First-principles data

As substitution for Si at the (114)[1-10] symmetric tilt GB in C11b-type WSi2, Si substitutional site, 1.7 Å off the boundary plane, 1 solute/0.82 nm² by r2SCAN (remark: not checked against measurements) → energy of the segregated solute minus that of the solute on a substitutional site in bulk WSi2 -0.34 eV